Simulation summary

| Compound | Case | Functional | Remark | Result |
|---|---|---|---|---|
| gas-phase addition pathway from CrO$_2$Cl$_2$ + NH$_3$ to Cr(NH$_2$O)(OH)Cl$_2$ | - | ωB97X-D3(BJ) | - | H···N distance for the cleaved bond in the product 3.66 Å; Mayer bond order between the formerly bonded H and N atoms in the product 0.00; H-O distance in the product (new bond) 0.97 Å; Mayer bond order of the product's new hydrogen–oxygen bond 0.92; N-O distance in the product (new bond) 1.39 Å; Mayer bond order of the product's new nitrogen–oxygen bond 0.97 |
| gas-phase reaction Ru(C2H5)Cp(CO) + Si(NH2)(OSiH3)3 → RuH(NHSi(OSiH3)3)(C2H5)Cp(CO) | second reactant: a molecular model of an amino group on oxide; surface modeled: silicon oxynitride | ωB97X-D3(BJ) | a species has a lower, rearranged form | H···N distance for the cleaved bond in the product 2.26 Å; Mayer bond order between the formerly bonded H and N atoms in the product 0.00; Ru-H distance in the product (new bond) 1.57 Å; Mayer bond order of the product's new ruthenium–hydrogen bond 0.75; Ru-N distance in the product (new bond) 2.06 Å; Mayer bond order of the product's new ruthenium–nitrogen bond 0.67 |
| the product complex of the gas-phase protolysis Nb((CH3)3CN)(N(CH3)2)3 + (CH3)2NNH2 → Nb(CH3N(CH3)NH)((CH3)3CN)(N(CH3)2)2 + HN(CH3)2 | singlet | ωB97X-D3(BJ) | - | distance between the H and N atoms that become bonded in the reaction 1.03 Å; H-N Mayer bond order (bond formed by the reaction) 0.91 |